{"compound": "LiNdSe₂", "space_group": "R3̄m", "system": "element: Li", "method": "PBEsol, harmonic", "root-mean-square displacement of Li along one axis at 298 K by PBEsol [Å]": 0.198}
{"compound": "Li₃NiCoO₅", "space_group": "P1̄", "system": "element: Li", "method": "PBEsol, harmonic", "root-mean-square displacement of Li along one axis at 298 K by PBEsol [Å]": 0.108}